DFT results

Calculations on Cu3Ag2 (C2/m) with DFT (PBEsol) yield a longitudinal sound velocity vl (polycrystalline) of 4.336 km s⁻¹, a transverse wave speed cT in a polycrystalline solid of 1.822 km s⁻¹ and a Debye temperature ΘD from the average sound velocity of 257.3 K.
Calculations on SnZnCu2Se3Te (Cm) (+1.2% biaxial strain in the (001) plane) with hybrid DFT (HSE06) (remark: doubtful) yield a calculated direct gap Eg,dir of 0.560 eV.